Simulation summary

Ba6N3Br2Cl (No. 164) by r2SCAN+rVV10 -> hull distance 5 meV per atom
Pt3Sn(111) on α-cristobalite-structured SiO2(001) by r2SCAN+rVV10 (remark: this method failed a lab check: a work of adhesion's change between two substrates) -> separation work 0.41 J/m2, work of adhesion W_ad (at most 2γ_metal) 0.41 J/m2, Young contact angle θ_Y 139 °
RhTlRbF6 (No. 149) by r2SCAN shifted to the HSE06 gap -> real refractive index (589 nm) 0.89
Zn2CuTi5 (No. 139) by DFT-r2SCAN -> paramagnetic Curie–Weiss temperature 129 K
GaZnAu6Ba2 (No. 166) by DFT-r2SCAN -> magnitude of the Au quadrupole coupling constant 306 MHz, maximum gold nuclear quadrupole resonance (NQR) frequency 157 MHz
IrRh2Ni4Co (No. 10) by DFT-r2SCAN -> magnitude of the Ir quadrupole coupling constant 98.5 MHz, maximum iridium nuclear quadrupole resonance (NQR) frequency 56.7 MHz
PtPdNi4 (No. 47) by DFT-r2SCAN -> asymmetry parameter of the electric field gradient at Pd 0.27, EFG tensor eigenvalue V_zz for Pt -9.06 ×10²¹ V/m², asymmetry parameter of the electric field gradient at Pt 0.62
ordered Ga0.5Al1.5O3 (No. 2), neutral Ga vacancy (VGa), gallium-rich environment by DFT-r2SCAN (remark: ends as Al on Ga's site, 3.5 Å from a vacancy of Al) -> E_form 9.70 eV
I41md NbAs(001) on Pnma GeS(100) by r2SCAN+rVV10 (remark: this method failed a lab check: work of separation) -> ideal work of separation (W_sep) 0.75 J/m2
PtNi2 (No. 12) by r2SCAN + SOC -> m_orb(Pt) for M ∥ [1 0 −0.60] 0.104 Bohr magnetons, m_orb(Pt) for M ∥ [0.39 0 1] 0.117 Bohr magnetons
amorphous Sc0.7Hf0.3O1.65 on monolayer WS2 by DFT-r2SCAN (remark: a learned potential made the glass; this method failed its lab check) -> volumetric mass density of the gate dielectric 5.590 g/cm3, optical dielectric constant of the insulator 4.189
HgBiCsCl6 (No. 149) by r2SCAN+rVV10 -> EFG tensor eigenvalue V_zz for Bi -0.061 ×10²¹ V/m²